{"compound": "Zn2Sn3O8", "space_group": "P4332", "method": "DFT (r2SCAN)", "effective hole mass mh* along the direction of largest mass [m0]": 5.66, "VB1–VB2 splitting at the VBM [eV]": 0.02, "minimum energy spacing between the highest and second-highest valence bands near the band edge [eV]": 0.00, "abs(Ev↑ − Ev↓) [eV]": 0.00}
{"compound": "RaSi2O5", "space_group": "C2/c", "method": "DFT (r2SCAN)", "remark": "or more", "effective hole mass mh* along the direction of largest mass [m0]": 50}
{"compound": "CaPb3Te4", "space_group": "R-3m", "method": "r2SCAN+rVV10", "effective hole mass mh* along the direction of largest mass [m0]": 0.61, "VB1–VB2 splitting at the VBM [eV]": 0.81, "minimum energy spacing between the highest and second-highest valence bands near the band edge [eV]": 0.44, "abs(Ev↑ − Ev↓) [eV]": 0.00}